{"compound": "amorphous phase of InGaZnO4 (3 K/ps quench)", "system": "O atom (bonded to 1 In and 3 Zn at 1.90 to 2.17 Å), defect-free, melt-quenched sample 4", "method": "r2SCAN meta-GGA", "remark": "such values missed their lab check; a learned potential made the glass", "C_Q (e²qQ/h) of ¹⁷O [MHz]": -1.04, "asymmetry parameter η of the electric field gradient tensor": 0.85}